{"compound": "Al3Sc", "space_group": "Pm-3m", "system": "L12 structure, in compression along [110], other stresses relaxed", "method": "r2SCAN", "remark": "past the first instability in r2SCAN", "smallest eigenvalue ρv² of the acoustic tensor under 18% compressive strain [GPa]": -6.1, "smallest eigenvalue ρv² of the acoustic tensor under 20% compressive strain [GPa]": -29.7, "smallest eigenvalue ρv² of the acoustic tensor under 30% compressive strain [GPa]": -201.0}
{"compound": "α-cristobalite SiO2(101) with 4.9 single silanols per nm²", "system": "band of the Si-O stretch of OH bonded to Si (mixed with the motion of the slab's own bonds; bend of OH bonded to Si; the higher in wavenumber of 2 such; 2 modes per cell) at the reacting site after the step O-H* + SiMe3(NEt2) → O-SiMe2(NEt2)* + CH4, 1.6 nm² cell", "method": "PBEsol", "remark": "such values missed their lab check in r2SCAN+rVV10; the product may have lower forms", "intensity-weighted average harmonic wavenumber [cm^-1]": 959}